When a neutral P vacancy (site 3 of 5) in InAl₅P₅Sb (No. 8) (36-atom supercell) is calculated with HSE06 (remark: doubtful: the run may have ended in a false, metastable or unconverged electronic or spin state), the calculated E_gap (HOMO-LUMO) is 0.000 eV. We ran AK13 on a neutral O vacancy (next to 2 Sb and 1 V) in SbVO₄ (No. 109) (24-atom supercell) and found that its calculated E_gap (HOMO-LUMO) is 0.000 eV. We ran rev-vdW-DF2 on a neutral P vacancy (next to 3 As, 3 Nb and 2 Ta) in ordered Ta₀.₅Nb₀.₅As₁.₂₅P₀.₇₅ (No. 8) (36-atom supercell) and found that its calculated E_gap (HOMO-LUMO) is 0.000 eV. When ordered Si₀.₅Ge₀.₅ (No. 146) is calculated with GAM, the calculated E_gap (HOMO-LUMO) is 0.000 eV. We ran PBEsol on a neutral As vacancy (site 1 of 3) in In₂Al₅P₄As₃ (No. 160) (42-atom supercell) (remark: doubtful: the moment doesn't fit the electron count, so bands are partly filled on this k-mesh) and found that its calculated E_gap (HOMO-LUMO) is 0.000 eV. We ran HSE06 on a neutral native Pt interstitial in BaIrPtO₆ (No. 149) (27-atom supercell) and found that its calculated E_gap (HOMO-LUMO) is 0.238 eV, its total spin magnetic moment of the cell is 5 μB and its maximum local spin moment is 0.919 μB. We ran PBEsol on an As atom occupying a Te lattice site (site 3 of 4) in ordered CdSe₀.₅Te₀.₅ (No. 8) (As doping level: 25%) and found that its calculated E_gap (HOMO-LUMO) is 0.000 eV. When a W atom occupying a Ru lattice site in FeSi-type ruthenium monosilicide (No. 198) (1 out of 16) is calculated with r²SCAN (remark: doubtful: the moment doesn't fit the electron count, so bands are partly filled on this k-mesh), the calculated E_gap (HOMO-LUMO) is 0.000 eV. We ran LDA on a neutral N vacancy in Ga₅N₂As₃ (No. 5) (30-atom supercell) and found that its calculated E_gap (HOMO-LUMO) is 0.000 eV. We ran r²SCAN+D3(BJ) on neutral Sb on the In site (site 2 of 3) in ordered In₀.₃₇₅Ga₀.₁₂₅Al₀.₅Sb (No. 6) (32-atom supercell) and found that its calculated E_gap (HOMO-LUMO) is 0.000 eV. We ran HSE06 on Se substituting for As (next to 2 Ga and 2 In) in InGa5P4As2 (Pm) (1 in 4) and found that its calculated E_gap (HOMO-LUMO) is 0.000 eV. When Y substituting for Hf (site 1 of 2) in HfTiS3Se (P-1) (1 in 4) is calculated with r²SCAN-L, the calculated E_gap (HOMO-LUMO) is 0.000 eV.